Within PBEsol, ordered In0.75Al0.25As0.5P0.5 (space group Fmm2) is found to have a shear modulus (VRH average) of 32.12 GPa, a modulus of elasticity (Hill average) of 82.77 GPa, a VRH Poisson's ratio of 0.289, a theoretical Vickers hardness (Hv, empirical model) of 4.850 GPa and a polycrystalline longitudinal sound velocity of 4.756 km/s. Nb3VNi4 (space group I4mm) was studied in PET-OMat-S (machine-learned potential), where its shear modulus (VRH average) equals 47.14 GPa, its modulus of elasticity (Hill average) equals 130.1 GPa, its maximum phonon frequency at Γ (simulation cell) equals 258.5 1/cm, its energy of mixing ΔE_mix (reference states: NbNi and VNi, both in space group P4/nmm) equals 21.61 meV atom⁻¹, its VRH Poisson's ratio equals 0.380 and its polycrystalline longitudinal sound velocity equals 5.412 km/s. CdPbP2 (space group I-42d) was studied in PET-OMat-S (machine-learned potential), where its shear modulus (VRH average) equals 21.12 GPa, its modulus of elasticity (Hill average) equals 55.23 GPa, its elastic constant C11 equals 64.33 GPa, its elastic constant C12 equals 39.42 GPa, its elastic constant C13 equals 39.47 GPa and its elastic constant C33 equals 65.48 GPa. HgZn5S3Se3 (space group P3m1) was studied in PET-OMat-S+D3(BJ) (machine-learned potential), where its shear modulus (VRH average) equals 26.63 GPa, its modulus of elasticity (Hill average) equals 70.29 GPa, its elastic constant C11 equals 105.2 GPa, its elastic constant C12 equals 45.41 GPa, its elastic constant C13 equals 40.80 GPa and its elastic constant C33 equals 120.3 GPa. ordered Y2Zr0.5Ti0.5Zn3 (space group C2/m) was studied in SevenNet-l3i5 (machine-learned potential), where its shear modulus (VRH average) equals 26.42 GPa, its modulus of elasticity (Hill average) equals 70.61 GPa, its VRH Poisson's ratio equals 0.336, its polycrystalline longitudinal sound velocity equals 4.277 km/s, its S-wave velocity of the polycrystalline material equals 2.123 km/s and its θD^el equals 257.4 K. InGaAl3N5 (space group Imm2) was studied in r2SCAN, where its shear modulus (VRH average) equals 103.8 GPa, its modulus of elasticity (Hill average) equals 264.0 GPa, its VRH Poisson's ratio equals 0.272, its theoretical Vickers hardness (Hv, empirical model) equals 15.68 GPa and its polycrystalline longitudinal sound velocity equals 8.280 km/s. ZnC4H4SeS3 (space group P1) was studied in PBEsol, where its shear modulus (VRH average) equals 8.99 GPa, its modulus of elasticity (Hill average) equals 23.06 GPa, its maximum phonon frequency at Γ (simulation cell) equals 2961 1/cm, its energy of mixing ΔE_mix (reference states: ZnC4H4S4 and ZnC4H4Se4, both in space group C2) equals 1.601 meV atom⁻¹, its VRH Poisson's ratio equals 0.282 and its polycrystalline longitudinal sound velocity equals 3.651 km/s. Ra2LaBiO6 (space group C2/m) was studied in PET-MAD-S 1.6 (machine-learned potential), where its shear modulus (VRH average) equals 51.87 GPa, its modulus of elasticity (Hill average) equals 134.7 GPa, its VRH Poisson's ratio equals 0.299, its polycrystalline longitudinal sound velocity equals 4.631 km/s, its S-wave velocity of the polycrystalline material equals 2.481 km/s and its θD^el equals 316.8 K. Within PET-MAD-S 1.6 (machine-learned potential), NbRh7 (space group Fm-3m) is found to have a shear modulus (VRH average) of 130.6 GPa, a modulus of elasticity (Hill average) of 332.8 GPa, an elastic constant C11 of 365.7 GPa, an elastic constant C12 of 185.2 GPa, an elastic constant C44 of 167.3 GPa and a VRH Poisson's ratio of 0.274. Within PET-OMat-S (machine-learned potential), Cu2InGaSeS3 (space group Cm) is found to have a shear modulus (VRH average) of 28.24 GPa, a modulus of elasticity (Hill average) of 74.21 GPa, a maximum phonon frequency at Γ (simulation cell) of 324.8 1/cm, an energy of mixing ΔE_mix (reference states: Cu2InGaS4 and Cu2InGaSe4, both in space group I-42m) of 3.791 meV atom⁻¹, a VRH Poisson's ratio of 0.314 and a polycrystalline longitudinal sound velocity of 4.671 km/s. Within PET-OMat-S (machine-learned potential), Zn3WN4 (space group I-42m) is found to have a shear modulus (VRH average) of 61.97 GPa, a modulus of elasticity (Hill average) of 161.6 GPa, an elastic constant C11 of 194.1 GPa, an elastic constant C12 of 107.5 GPa, an elastic constant C13 of 111.1 GPa and an elastic constant C33 of 189.9 GPa. Within PET-OMAD-S (machine-learned potential), MoRu3Ge2 (space group P4/mmm) is found to have a shear modulus (VRH average) of 113.0 GPa, a modulus of elasticity (Hill average) of 294.2 GPa, an elastic constant C11 of 418.2 GPa, an elastic constant C12 of 136.9 GPa, an elastic constant C13 of 187.5 GPa and an elastic constant C33 of 372.6 GPa.